Simulation summary

r2SCAN run on Hf at the Ru(0001)/TiN(111) coincidence interface with Ti-terminated TiN, one solute atom per 1.01 nm², matched at 16:13 surface cells, rotated by 13.9°, TiN strained by 0.3% and 0.3% (remark: not checked against measurements; an idealized interface, with no sites tried inside the TiN; the conductor would break within itself first) finished: ΔE_seg^s, bulk Ru substitutional site → Ru fracture surface (negative if segregation is favored) = -1.28 eV
rev-vdW-DF2 run on uncovered (110) face of molybdenum, band of the symmetric C-H stretch of CH3 bonded to Al (one mode per cell) at the reacting site after the step AlMe2(OiPr) → AlMe(OiPr)* + Me*, 1.1 nm² cell (remark: such values missed their lab check in r2SCAN+rVV10; the product may have lower forms) finished: ν̃_harm = 2920 cm⁻¹
PBEsol on r2SCAN geometries run on P_i in amorphous Ta50Si20N30, relaxed from the largest voids, mean over sites (remark: the same calculation in r2SCAN missed its lab check; a learned potential made the glass; the glass settled further at some sites; single hops understate the barrier to diffusion) finished: min E_m (single hop) = 1.43 eV, dissolution energy at the saddle point of the lowest-barrier hop, relative to bulk P = 1.24 eV
HSE06 run on interstitial O near the interface of SiO2 on the polar faces of 4H-SiC, 0.4 Å into the amorphous SiO2 from interface 2, the C face, (000-1), of 4H-SiC against SiO2, bonded to 1 C + 1 Si at charge +1, bonded to 3 Si at charge -2 (remark: one site in one model; this method missed its lab check) finished: C-13 isotropic hyperfine constant (A_iso) on the maximum-spin atom, charge state -1 = 90.6 MHz
r2SCAN+rVV10//rev-vdW-DF2 run on reaction NiCp(NO)* → Ni(Cp)* + NO* on Al/Ni-terminated NiAl(110) precovered with 6.4 CH3 per nm², 0.94 nm² cell (remark: the same calculation in rev-vdW-DF2 missed its lab check on clean surfaces' barriers; the saddle has no imaginary mode on a rigid slab) finished: energy barrier for the surface reaction from the adsorbed initial state = 0.82 eV, E_a,app (from the gas-phase reactant) = -1.12 eV, transition-state energy relative to that on the clean surface, both referenced to the gas phase = 0.76 eV
rev-vdW-DF2 run on bare SnO2(110) in the rutile structure, ordered monolayer of the sulfonic acid C10H5F17O3S (R-SO3H → RSO3* + H*, R = 1H,1H,2H,2H-perfluorodecyl, H* on a surface anion) (remark: not checked against measurements; sensitive to the slab's thickness; a small difference, which magnifies errors) finished: differential reaction energy per molecule from 1.86 to 2.33 molecules/nm² (negative = favorable) = -3.8 eV, differential reaction energy per molecule from 2.33 to 3.11 molecules/nm² (negative = favorable) = -1.7 eV
PBEsol run on triniobium aluminide (Nb3Al) [Pm-3n], randomly located niobium vacancy defects (V_Nb), 6.2 per 100 lattice sites, or 8% of the Nb sites finished: closest Al···Al contact = 4.23 Å, smallest separation between any aluminum atom and its nearest niobium neighbour = 2.72 Å, closest Nb···Nb contact = 2.50 Å
PBEsol ΔSCF on r2SCAN+rVV10 geometries run on clean (100) surface of TiN, C atom (bonded to H and 2 C, and to Ti of the surface) of intact adsorbed (benzene)(1,3-cyclohexadiene)ruthenium, coverage 0.86 per nm² (remark: not checked against measurements; partly dissociated, with a bond stretched by over 18%) finished: core-level C 1s binding-energy shift (relative to C bonded to H, 2 C and Ru in gaseous Ru(C6H6)(chd), a mean over 6 such atoms, after adding the adsorbate-free surface's work function) = -2.97 eV
HSE06 run on zinc-blende indium(III) phosphide, Ga_P, charge +3, spin 1/2, about Cs symmetry, nucleus: In with 4 P at 2.54 to 2.58 Å, 6.51 Å from the atom with the most spin, mean of 2 alike (remark: this charge is never the stable one; the isotropic part lacks core polarization) finished: smallest-magnitude principal value of the ¹¹⁵In hyperfine tensor = 9.43 MHz, intermediate-magnitude principal value of the ¹¹⁵In hyperfine tensor = 10.0 MHz, ¹¹⁵In hyperfine A-tensor eigenvalue with the largest absolute value = 22.6 MHz
PBEsol run on isolated Ni adatom on strained Cu(100) (in-plane ε_xx = ε_yy = −1.5%) (remark: not checked against measurements) finished: ΔE_hop, easy direction = 0.814 eV, surface exchange barrier = 0.972 eV
HSE06 run on substitutional C_Si near the interface of SiO2 on a Si3N4 substrate, 1.8 Å into the amorphous SiO2 from interface 2, at a site bonded to 1 N + 3 O (remark: one site in one model; its depth differs with its charge) finished: net magnetic moment (spin only) in charge state -2 = 0.00 μB, nearest-neighbor distance of the C atom, to N, charge state -2 = 1.150 Å, atomic charge of C in the intrinsic atomic orbital basis, charge state -2 = -0.14 e
non-spin-polarized r2SCAN+rVV10//rev-vdW-DF2 run on the reaction SiBr3Cl* → SiBr2Cl* + Br* on HfSi(210) (remark: the same calculation in rev-vdW-DF2 missed its lab check; these minima needn't be the lowest) finished: E_a (forward, from the last local minimum before the TS) = 0.199 eV, intrinsic reverse barrier from the local minimum adjoining the transition state on the product side = 1.445 eV
RPBE on rescaled r2SCAN geometries run on AlTi2N [P63/mmc], diffusion of interstitial C, at rest C takes a site of N and pushes that atom out (remark: not checked against measurements; the lowest interstitial has a host atom off its site, which may take a high barrier to reach; in the undisturbed crystal it would dissolve less, bind to vacancies more strongly and perhaps move faster; reaching this path from the most stable site may cost more) finished: E_m in the (001) plane (w/o ZPE) = 1.85 eV, diffusion barrier in the (001) plane with r2SCAN zero-point correction = 1.80 eV
r2SCAN+rVV10 run on pristine α-Al2O3(0001), C atom (bonded to O and S, and to O of the surface) of intact adsorbed COS, coverage 0.73 per nm² finished: bond distance R(C–O) = 1.24 Å, bond distance R(C–S) = 1.72 Å, d(C–O_surf) = 1.37 Å, height relative to the topmost heavy atom of the surface before adsorption = 1.5 Å
HSE06 ΔSCF on r2SCAN+rVV10 geometries run on Si(100)-(2×1), with one NH2 and one H on each dimer, and every NH2 on the same side of the row, Si atom (bonded to 3 Cl and Si) of intact adsorbed Si2Cl6, coverage 0.85 per nm² (remark: not checked against measurements) finished: ΔBE(Si 2p3/2) vs. Si bonded to 3 Cl and Si in Si2Cl6(g) = -2.85 eV
r2SCAN on PBEsol geometries run on wolfram (W) [Im-3m], Re substituting for W at a ⟨100⟩ edge dislocation, Burgers vector ⟨100⟩, line along ⟨011⟩, glide plane (011), one defect per 8.9 Å of line (remark: this method missed its lab check) finished: dislocation binding energy E_b (E_b > 0 means attraction) = 0.80 eV
r2SCAN run on elemental tin (Sn) [I41/amd], white-tin-type structure, in tension along [001], other stresses relaxed finished: d(Sn–Sn) (most elongated Sn–Sn bond, tensile strain ε = 0%) = 3.192 Å, d(Sn–Sn) (most elongated Sn–Sn bond, tensile strain ε = 1%) = 3.224 Å, d(Sn–Sn) (most elongated Sn–Sn bond, tensile strain ε = 2.5%) = 3.271 Å
r2SCAN on r2SCAN+rVV10 geometries run on non-crystalline HfAl2O5, one H2 molecule, at one cell's lowest site, centred 2.29 Å from the nearest atom of the undisturbed glass, closest contact H to O 2.01 Å (remark: not checked against measurements; a learned potential made the glass; for the intact gas, which may also react with the glass) finished: incorporation energy relative to the isolated gas species (negative if bound) = 0.46 eV
ωB97X-D3(BJ) run on gas-phase protonolysis TS for SiHCl(NH2)2 + NH3 → SiH(NH2)3 + HCl, singlet path, step 1 of 2 finished: length of the Si–Cl bond that is cleaved in the reaction = 2.91 Å, Mayer bond order of the Si–Cl bond broken in the reaction = 0.26, length of the H–N bond that is cleaved in the reaction = 1.06 Å, Mayer bond order of the H–N bond broken in the reaction = 0.82, Si-N internuclear distance for the bond formed in going from reactants to products = 1.87 Å, silicon-nitrogen bond order from Mayer analysis for the bond that the reaction forms = 0.78
transition-state theory on RPBE//r2SCAN+rVV10 run on otherwise hydrogen-terminated Ge(001) 2x1 surface, reaction Ga(C2H5)2* → GaH(C2H5)* + C2H4(g) (β-hydride elimination; the group's β H atom goes to the Ga atom that bore the alkyl) at the two atoms of one dimer (Ge-Ga(C2H5)2 and Ge-H), 2.56 nm² cell (remark: not checked against measurements) finished: log10[k(300 °C)/s⁻¹] = 1.3, log10[k(400 °C)/s⁻¹] = 3.0, log10[k(500 °C)/s⁻¹] = 4.3
r2SCAN run on a Si dangling bond (backed by two Si and one O) with added O near the interface of HfSiO4 on Si(001), 0.6 Å into the Si from interface 2, the lower (001) face of Si against HfSiO4 (remark: one site in one model; a nearby site is lower; a lower state of another sort isn't counted; the site was built around H, so may be tight; a lower structure may be missing; the passivant also bonds to other atoms; includes a wider rearrangement of the stack; not checked against measurements) finished: E_bind of O (isolated-atom reference, positive = stable against loss of the atom), same charge -1 with and without the atom = 8.40 eV
r2SCAN run on amorphous In-Ga-Zn oxide (In:Ga:Zn = 1:4:1), O atom (bonded to 2 Ga at 1.85 to 1.88 Å), defect-free, quenched sample 7 (remark: such values missed their lab check; a learned potential made the glass) finished: ¹⁷O quadrupolar coupling constant C_Q = 5.80 MHz, η (EFG) = 0.20
r2SCAN run on rhodium monosilicide (RhSi) [Pnma], Ar_i, another low site, Ar takes a site of Si and pushes that atom out, Ar next to 6 Rh and 1 Si, host Si displaced off the lattice sites, 0.51 Å from the nearest ideal Si site finished: energy quantum of the softest of the three localised argon vibrations with the host held fixed = 27 meV, second-lowest of the three local vibrational mode energies of Ar (host atoms fixed) = 27 meV, highest Ar vibrational frequency ħω in the rigid-lattice approximation = 38 meV
PW6B95-D3(BJ)//ωB97X-D3(BJ) run on the gas-phase ligand exchange TaH2Br3 + AlH3 → TaH3Br2 + AlH2Br (remark: not checked against measurements) finished: 298 K enthalpy of the transition structure for elementary step 1 of 2 on the singlet PES relative to infinitely separated reactants = -120.8 kJ mol⁻¹